## Gd3YO6(14-50) (#148), O (out of GdO) termination above O, Gd (out of GdO) and Gd4Y2O8
DFT (r2SCAN) results
surface energy γ: 1.39 J/m^2

## Ba3Cu2As4 (C2/m), (100) surface, ending in half a plane of Ba over As
r2SCAN+rVV10 results
surface energy γ: 0.84 J/m^2